r2SCAN+SOC predicts that a Hf substitutional on Zr (Hf<sub>Zr</sub>) in ZrTaV<sub>2</sub>Ge<sub>2</sub> [P4mm] (site fraction 1/4) has a density of states within about 0.4 eV of the Fermi level of 0.436 states/eV per atom.

DFT-r2SCAN gives a Nb substitutional on Ta (NbTa) in D022 TaAl<sub>3</sub> (site fraction 1/9) a density of states within about 0.4 eV of the Fermi level of 0.155 states/eV per atom.

OFR2 predicts that Hf<sub>6</sub>InN [R-3] has a density of states within about 0.4 eV of the Fermi level of 0.776 states/eV per atom.

DFT-r2SCAN gives a neutral missing Ga atom (VGa) (site 3 of 3) in ZrCu<sub>6</sub>Ga<sub>6</sub> [C2/m] (periodic cell with 26 atoms) a density of states within about 0.4 eV of the Fermi level of 0.293 states/eV per atom.

OFR2 predicts that MoW<sub>3</sub>Te<sub>8</sub> [Pm] has a density of states within about 0.4 eV of the Fermi level of 0.270 states/eV per atom.

SCAN+rVV10 predicts that a neutral missing Si atom (VSi) in Zr<sub>6</sub>MnSi<sub>2</sub> [P31m] (periodic cell with 27 atoms) has a density of states within about 0.4 eV of the Fermi level of 1.041 states/eV per atom.

r2SCAN+D3(BJ)-ATM predicts that MgSc<sub>2</sub>In [C2/m] has a density of states within about 0.4 eV of the Fermi level of 0.772 states/eV per atom.

BLYP predicts that Mn substituting for Al in γ-TiAl [P4/mmm] (1 in 16) has a density of states within about 0.4 eV of the Fermi level of 0.869 states/eV per atom.